First-principles data

* Mo3W (space group No. 71), tantalum-for-molybdenum substitution (next to 6 Mo and 2 W), with 6.67% tantalum: PBEsol DOS near EF (about ±0.4 eV) 0.553 states/eV per atom